crystal, symmetry, theory, result, observed
rhombohedral Ca2 La1 Nb1 O6, "R3, No. 146", r²SCAN, ordinary refractive index 2.053; n (E ∥ c) 2.001, -
tetragonal ordered ZnTe0.2Se0.8, "I-4m2, No. 119", r²SCAN, ordinary refractive index 2.600; n (E ∥ c) 2.593, -
orthorhombic Ge1 S4 Sr3, "Pmn2_1, No. 31", r²SCAN, na 2.338; n (E ∥ b) 2.251; n (E ∥ c) 2.255, -
tetragonal Ag1 B1 O4 Si1, "I-4, No. 82", r²SCAN, ordinary refractive index 1.744; n (E ∥ c) 1.728, -
MgHgCd2Se4, I-42m, r²SCAN, ordinary refractive index 2.545; n (E ∥ c) 2.556, -
tetragonal ordered Mg0.5Cd0.5Se, "I-42d, No. 122", r2SCAN and r2SCAN+rVV10, ordinary refractive index 2.269; n (E ∥ c) 2.267, -
cristobalite-type BAsO4, "I-4, No. 82", r²SCAN, ordinary refractive index 1.684; n (E ∥ c) 1.700, "refractive index = 1.681 (at 589 nm, in the basal plane), refractive index = 1.69 (at 589 nm, along c)"
triclinic O11 Sn4 Sr4, "P1, No. 1", r²SCAN, "refractive index n for polarisation along θ = 4° from z, φ = −147° from x 2.132; refractive index n for polarisation along θ = 86° from z, φ = 34° from x 2.301; refractive index n for polarisation along θ = 90° from z, φ = −56° from x 2.311", -
ZnGa2TeS3, P1, r²SCAN, "refractive index n for polarisation along θ = 90° from z, φ = −137° from x 2.496; refractive index n for polarisation along θ = 58° from z, φ = −46° from x 2.513; refractive index n for polarisation along θ = 32° from z, φ = 133° from x 2.550", -
W3Se2S4, P3m1, r2SCAN and r2SCAN+rVV10, ordinary refractive index 3.656; n (E ∥ c) 2.251, -
triclinic Ba1 Cu2 Ge1 S3 Se1, "P1, No. 1", r²SCAN, "refractive index n for polarisation along θ = 65° from z, φ = −31° from x 2.396; refractive index n for polarisation along θ = 26° from z, φ = 156° from x 2.435; refractive index n for polarisation along θ = 87° from z, φ = 60° from x 2.615", -
orthorhombic KF·2H2O, "Pmc2_1, No. 26", r²SCAN, na 1.381; n (E ∥ b) 1.374; n (E ∥ c) 1.387, refractive index = 1.352 (at 589 nm)